According to r2SCAN, a Zn atom (bonded to 4 O; 3.63 Å from the defect) at an O vacancy (charge 0; the missing O was bonded to 1 Ga and 3 Zn; nearest metals Zn at 1.6 Å, Ga at 1.6 Å, Zn at 1.8 Å, Ga at 3.0 Å and Zn at 3.0 Å) in a-GaZnO (Ga:Zn = 1:1) (remark: such values missed their lab check; a learned potential made the glass) has a C_Q (e²qQ/h) of ⁶⁷Zn of 15.0 MHz and a η (EFG) of 0.82. At the LAK on r²SCAN geometries level, a Zn atom (bonded to 5 O; 3.71 Å from the defect) at interstitial H (charge +1; as a hydroxyl; nearest metals Zn at 2.3 Å, Zn at 2.5 Å, In at 2.7 Å, In at 2.7 Å and In at 2.7 Å) in amorphous In-Zn oxide (In:Zn = 1:2) (remark: such values missed their lab check; a learned potential made the glass) shows a C_Q (e²qQ/h) of ⁶⁷Zn of -15.8 MHz. According to r2SCAN, a Zn atom (bonded to 5 O at 1.95 to 2.10 Å) in amorphous In-Ga-Zn oxide (In:Ga:Zn = 1:4:1) (defect-free, quenched sample 7) (remark: such values missed their lab check; a learned potential made the glass) has a C_Q (e²qQ/h) of ⁶⁷Zn of 14.9 MHz and a η (EFG) of 0.54. According to HSE06 on r²SCAN geometries, a Zn atom (bonded to 4 O; 3.48 Å from the defect) at an O vacancy (charge 0; the missing O was bonded to 1 In and 2 Zn; nearest metals Zn at 1.4 Å, Zn at 1.7 Å, In at 1.9 Å, Zn at 3.4 Å and Zn at 3.5 Å) in a-InZnO (In:Zn = 1:1) (remark: such values missed their lab check; a learned potential made the glass) has a C_Q (e²qQ/h) of ⁶⁷Zn of 21.8 MHz. At the HSE06 on r²SCAN geometries level, a Zn atom (bonded to 5 O at 2.03 to 2.22 Å) in amorphous indium gallium zinc oxide with an atomic ratio of In:Ga:Zn = 3:1:1 (quenched sample no. 6, free of defects) (remark: such values missed their lab check; a learned potential made the glass) shows a C_Q (e²qQ/h) of ⁶⁷Zn of 16.3 MHz. At the LAK on r²SCAN geometries level, a Zn atom (bonded to 5 O; to 4 O without the defect; 2.64 Å from the defect) at interstitial H (charge -1; as a hydroxyl; nearest metals Zn at 2.2 Å, Zn at 2.4 Å, Zn at 2.5 Å, Zn at 2.5 Å and Zn at 2.6 Å) in a-InZnO (In:Zn = 1:3) (remark: such values missed their lab check; a learned potential made the glass; it may ionize in a larger cell; metals trap two of the electrons, and in HSE06 such forms are almost never as stable as charge +1) shows a C_Q (e²qQ/h) of ⁶⁷Zn of -24.7 MHz. According to LAK on r²SCAN geometries, a Zn atom (bonded to 3 O; to 4 O without the defect; 1.79 Å from the defect) at an O vacancy holding one H (charge -1; as H on metal; the missing O was bonded to 4 Zn; nearest metals Zn at 1.8 Å, Zn at 1.8 Å, Zn at 2.0 Å, Zn at 2.2 Å and Ga at 3.1 Å) in a-GaZnO (Ga:Zn = 1:2) (remark: such values missed their lab check; a learned potential made the glass; it may ionize in a larger cell; metals trap two of the electrons, and in HSE06 such forms are almost never as stable as charge +1) has a C_Q (e²qQ/h) of ⁶⁷Zn of -22.1 MHz. At the HSE06 on r²SCAN geometries level, a Zn atom (neighbours O at 2.03, 2.10, 2.11 and 2.13 Å; H at 1.61 Å; nearest metal Zn at 3.09 Å; 1.61 Å from the defect) at an O vacancy holding one H (charge -1; as H on metal; the missing O was bonded to 2 Ga and 1 Zn; nearest metals Ga at 1.4 Å, Ga at 2.1 Å, Zn at 2.6 Å, Ga at 2.9 Å and Ga at 3.1 Å) in amorphous indium gallium zinc oxide with an atomic ratio of In:Ga:Zn = 1:2:1 (remark: such values missed their lab check; a learned potential made the glass; it may ionize in a larger cell; metals trap two of the electrons, and in HSE06 such forms are almost never as stable as charge +1) shows a C_Q (e²qQ/h) of ⁶⁷Zn of -26.5 MHz and a η (EFG) of 0.69. According to r2SCAN, a Zn atom (bonded to 4 O; 2.43 Å from the defect) at interstitial H (charge -1; as a hydroxyl; nearest metals Zn at 2.4 Å, In at 2.6 Å, In at 2.7 Å, In at 3.0 Å and In at 3.3 Å) in amorphous In-Ga-Zn oxide (In:Ga:Zn = 4:1:1) (remark: such values missed their lab check; a learned potential made the glass; metals trap two of the electrons, and in HSE06 such forms are almost never as stable as charge +1; includes a lasting rearrangement of the glass) has a C_Q (e²qQ/h) of ⁶⁷Zn of 24.0 MHz and a η (EFG) of 0.72. At the HSE06 on r²SCAN geometries level, a Zn atom (bonded to 4 O at 1.93 to 1.99 Å) (the lower in coupling of 2 such) in a-InZnO (In:Zn = 1:5) (quenched sample no. 4, free of defects) (remark: such values missed their lab check; a learned potential made the glass) shows a C_Q (e²qQ/h) of ⁶⁷Zn of -18.9 MHz. At the HSE06 on r²SCAN geometries level, a Zn atom (bonded to 5 O; 2.27 Å from the defect) at interstitial H (charge -1; as a hydroxyl; nearest metals Zn at 2.3 Å, Zn at 2.3 Å, Zn at 2.4 Å, Zn at 2.4 Å and Zn at 2.5 Å) in a-GaZnO (Ga:Zn = 1:5) (remark: such values missed their lab check; a learned potential made the glass; it may ionize in a larger cell; metals trap two of the electrons, and in HSE06 such forms are almost never as stable as charge +1; includes a lasting rearrangement of the glass) shows a C_Q (e²qQ/h) of ⁶⁷Zn of 16.8 MHz. According to r2SCAN, a Zn atom (bonded to 3 O; to 4 O without the defect; 1.90 Å from the defect) at an O vacancy (charge 0; the missing O was bonded to 4 Zn; nearest metals Zn at 1.6 Å, Zn at 1.9 Å, Zn at 1.9 Å, Zn at 3.0 Å and In at 3.6 Å) in amorphous indium gallium zinc oxide with an atomic ratio of In:Ga:Zn = 1:1:4 (remark: such values missed their lab check; a learned potential made the glass) has a C_Q (e²qQ/h) of ⁶⁷Zn of -8.2 MHz and a η (EFG) of 0.66. At the r2SCAN level, a Zn atom (bonded to 5 O; 3.24 Å from the defect) at interstitial H (charge -1; as a hydroxyl; nearest metals Ga at 2.4 Å, In at 2.6 Å, In at 2.7 Å, In at 2.7 Å and In at 3.2 Å) in amorphous indium gallium zinc oxide with an atomic ratio of In:Ga:Zn = 10:1:1 (remark: such values missed their lab check; a learned potential made the glass; metals trap two of the electrons, and in HSE06 such forms are almost never as stable as charge +1; includes a lasting rearrangement of the glass) shows a C_Q (e²qQ/h) of ⁶⁷Zn of 32.8 MHz and a η (EFG) of 0.01. At the HSE06 on r²SCAN geometries level, a Zn atom (bonded to 4 O; 3.68 Å from the defect) at two interstitial H from a split H2 (charge 0; as one H on metal and a hydroxyl; the metals nearest to either H are Zn at 1.8 Å, In at 2.0 Å, Zn at 2.5 Å, In at 2.6 Å and In at 2.6 Å) in a-InZnO (In:Zn = 2:1) (remark: such values missed their lab check; a learned potential made the glass) shows a C_Q (e²qQ/h) of ⁶⁷Zn of 31.1 MHz. According to r2SCAN, a Zn atom (bonded to 4 O at 1.97 to 2.11 Å) in amorphous In-Zn oxide (In:Zn = 5:1) (defect-free, quenched sample 5) (remark: such values missed their lab check; a learned potential made the glass) has a C_Q (e²qQ/h) of ⁶⁷Zn of 23.6 MHz and a η (EFG) of 0.42. According to r2SCAN, a Zn atom (bonded to 4 O; 3.36 Å from the defect) at interstitial H (charge +1; as a hydroxyl; nearest metals Ga at 2.3 Å, Ga at 2.6 Å, In at 2.8 Å, Zn at 2.9 Å and In at 3.0 Å) in a-InGaZnO₄ obtained at a quenching rate of 3 K ps⁻¹ (remark: such values missed their lab check; a learned potential made the glass; includes a lasting rearrangement of the glass) has a C_Q (e²qQ/h) of ⁶⁷Zn of 35.5 MHz and a η (EFG) of 0.40. According to r2SCAN, a Zn atom (bonded to 4 O; 2.68 Å from the defect) at an O vacancy (charge 0; the missing O was bonded to 2 Ga and 1 Zn; nearest metals Ga at 1.6 Å, Ga at 1.7 Å, Zn at 2.7 Å, Ga at 3.4 Å and Zn at 3.5 Å) in amorphous indium gallium zinc oxide with an atomic ratio of In:Ga:Zn = 2:3:1 (remark: such values missed their lab check; a learned potential made the glass; the sign means little, as η is near 1) has a C_Q (e²qQ/h) of ⁶⁷Zn of 21.8 MHz and a η (EFG) of 0.97. At the r2SCAN level, a Zn atom (with a share of the trapped electrons; neighbours O at 1.94, 1.94 and 2.37 Å; nearest metal Ga at 2.36 Å; 1.82 Å from the defect) at an O vacancy with one H 4.0 Å away (charge -1; as H on metal; the missing O was bonded to 2 Ga and 2 Zn; the metals nearest to the vacant site are Ga at 1.3 Å, Zn at 1.8 Å, Zn at 2.0 Å, Zn at 3.1 Å and Ga at 3.6 Å) in amorphous In-Ga-Zn oxide (In:Ga:Zn = 1:3:6) (remark: such values missed their lab check; a learned potential made the glass; metals trap two of the electrons, and in HSE06 such forms are almost never as stable as charge +1; includes a lasting rearrangement of the glass) shows a C_Q (e²qQ/h) of ⁶⁷Zn of 39.0 MHz and a η (EFG) of 0.63. According to HSE06 on r²SCAN geometries, a Zn atom (bonded to 4 O; 3.31 Å from the defect) at an O vacancy (charge 0; the missing O was bonded to 1 In and 2 Zn; nearest metals Zn at 1.6 Å, Zn at 1.6 Å, In at 2.1 Å, Zn at 2.8 Å and In at 3.0 Å) in amorphous indium gallium zinc oxide with an atomic ratio of In:Ga:Zn = 1:1:2 (remark: such values missed their lab check; a learned potential made the glass) has a C_Q (e²qQ/h) of ⁶⁷Zn of -26.9 MHz. At the LAK on r²SCAN geometries level, a Zn atom (bonded to 4 O; 2.63 Å from the defect) at an O vacancy with one H 3.5 Å away (charge -1; as H on metal; the missing O was bonded to 2 Ga and 1 Zn; the metals nearest to the vacant site are Ga at 1.3 Å, Ga at 1.8 Å, Zn at 2.1 Å, Ga at 3.2 Å and Ga at 3.5 Å) in amorphous Ga-Zn oxide (Ga:Zn = 2:1) (remark: such values missed their lab check; a learned potential made the glass; metals trap two of the electrons) shows a C_Q (e²qQ/h) of ⁶⁷Zn of 28.9 MHz. According to r2SCAN, a Zn atom (bonded to 4 O at 1.95 to 1.97 Å) in amorphous In-Ga-Zn oxide (In:Ga:Zn = 3:2:1) (defect-free, quenched sample 3) (remark: such values missed their lab check; a learned potential made the glass; the sign means little, as η is near 1) has a C_Q (e²qQ/h) of ⁶⁷Zn of 9.7 MHz and a η (EFG) of 1. At the r2SCAN level, a Zn atom (bonded to 5 O; 3.79 Å from the defect) at an O vacancy (charge 0; the missing O was bonded to 2 In, 1 Ga and 1 Zn; nearest metals In at 1.8 Å, Zn at 1.9 Å, In at 2.3 Å, Zn at 3.2 Å and Ga at 3.2 Å) in amorphous indium gallium zinc oxide with an atomic ratio of In:Ga:Zn = 1:3:2 (remark: such values missed their lab check; a learned potential made the glass; includes a lasting rearrangement of the glass) shows a C_Q (e²qQ/h) of ⁶⁷Zn of 27.8 MHz and a η (EFG) of 0.39. According to r2SCAN, a Zn atom (bonded to 4 O at 1.92 to 2.11 Å) in amorphous In-Ga-Zn oxide (In:Ga:Zn = 5:1:6) (defect-free, quenched sample 5) (remark: such values missed their lab check; a learned potential made the glass) has a C_Q (e²qQ/h) of ⁶⁷Zn of 30.6 MHz and a η (EFG) of 0.28. According to r2SCAN, a Zn atom (bonded to 4 O; to 5 O without the defect; 3.31 Å from the defect) at interstitial H (charge -1; as a hydroxyl; nearest metals Ga at 2.3 Å, Zn at 2.4 Å, In at 2.9 Å, Zn at 3.1 Å and In at 3.3 Å) in amorphous indium gallium zinc oxide with an atomic ratio of In:Ga:Zn = 2:1:2 (remark: such values missed their lab check; a learned potential made the glass; the structure isn't a minimum in HSE06; metals trap two of the electrons, and in HSE06 such forms are almost never as stable as charge +1; includes a lasting rearrangement of the glass) has a C_Q (e²qQ/h) of ⁶⁷Zn of -16.1 MHz and a η (EFG) of 0.77. According to LAK on r²SCAN geometries, a Zn atom (bonded to 4 O and 1 H; to 6 O without the defect; 2.23 Å from the defect) at an O vacancy holding one H (charge -1; as H on metal; the missing O was bonded to 3 Ga and 1 Zn; nearest metals Ga at 1.6 Å, Ga at 1.7 Å, Ga at 2.3 Å, Zn at 2.6 Å and Ga at 3.4 Å) in amorphous Ga-Zn oxide (Ga:Zn = 5:1) (remark: such values missed their lab check; a learned potential made the glass; metals trap two of the electrons) has a C_Q (e²qQ/h) of ⁶⁷Zn of 21.0 MHz. According to r2SCAN, a Zn atom (neighbours O at 1.90, 2.07 and 2.08 Å; H at 1.57 Å; nearest metal In at 3.07 Å; 1.57 Å from the defect) at an O vacancy holding one H (charge -1; as H on metal; the missing O was bonded to 3 In and 1 Zn; nearest metals In at 2.0 Å, In at 2.0 Å, Zn at 2.3 Å, In at 2.7 Å and Zn at 3.2 Å) in amorphous indium gallium zinc oxide with an atomic ratio of In:Ga:Zn = 4:2:3 (remark: such values missed their lab check; a learned potential made the glass; it may ionize in a larger cell; metals trap two of the electrons, and in HSE06 such forms are almost never as stable as charge +1; the sign means little, as η is near 1) has a C_Q (e²qQ/h) of ⁶⁷Zn of 31.9 MHz and a η (EFG) of 0.91.